Computed values

[HSE06@PBE] InGa3Al2As6 (space group No. 5): computed lowest direct bandgap = 1.178 eV
[r2SCAN meta-GGA] monoclinic Na2CO3, (001) in-plane biaxial strain of +1.5%, no out-of-plane cell relaxation: computed lowest direct bandgap = 4.765 eV
[HSEsol] YGe2SbTe5 (space group No. 156): computed lowest direct bandgap = 0.812 eV
[GFN1-xTB (tight binding)] WMo3S8 (space group No. 187), biaxially strained by +0.5% in the (0001) plane (remark: doubtful: it relaxed to a cell whose proportions differ from the given one's by over 8%): computed lowest direct bandgap = 0.834 eV